Simulation summary

| Formula | Space group | Case | Theory | Remark | Result |
|---|---|---|---|---|---|
| AgBiSn2 | Cmcm | - | PET-OMat-S (machine-learned potential) | without LO-TO splitting | highest optical phonon frequency at Γ 111 cm⁻¹ |
| Ac2BrH2P | P-3m1 | neutral Ac monovacancy (VAc), calculated in a cell of 24 atoms | r2SCAN | - | mean radial shift ⟨Δr⟩ of the defect's first neighbours (negative if inward) -0.041 angstrom; maximum change in position of a host atom 1.844 angstrom |
| Sc4GaC2Bi | P-6m2 | - | r2SCAN+D3(BJ) | - | V/N 18 Å^3/atom |
| PdTi5 | P2/m | - | PBEsol | - | ΘD (elastic) 325.9 K |
| IrPt3Sc2 | R-3m | - | SOGGA | - | electronic DOS in a window of about ±0.4 eV centered on the Fermi energy 0.881 states/eV per atom |
| SrYAgSTe2 | Cmcm | - | PET-MAD-S 1.6 (machine-learned potential) | without LO-TO splitting | highest optical phonon frequency at Γ 232 cm⁻¹ |
| Cr3Rh4 | C2/m | (001) facet, 11.6-Å-thick slab | r2SCAN | - | mean distance to the closest neighbouring atom 2.469 angstrom; distance between the top and bottom atomic planes of the slab 10.61 angstrom; minimum nearest-neighbour distance 2.437 angstrom |
| Co2IrNi | - | (11-20)-oriented film, around 8 angstroms thick, outermost cobalt swapped out for platinum | HISS | doubtful: the cells may differ in a second way, such as a distortion that only some of them made, so their differences needn't come from the stated change | workfunction 4.4 eV |
| HfPdSi | Pnma | substitutional In on the Si site (InSi), on 1 of 8 sublattice sites | HSE06 | doubtful: it includes the strain energy of another functional's geometry | substitutional energy 2.3 eV |
| Ca4PdAu2Ag | R-3m | neutral Ag vacancy, 32-atom cell | PBEsol | - | electronic DOS in a window of about ±0.4 eV centered on the Fermi energy 0.561 states/eV per atom |
| GeSbY2 | Cmcm | (001) facet, 4.1-Å-thick slab | HSE06 | - | theoretical band gap Eg 0.6 eV |
| CuIr2Ti | P4/mmm | - | AM05 | - | electronic DOS in a window of about ±0.4 eV centered on the Fermi energy 0.739 states/eV per atom |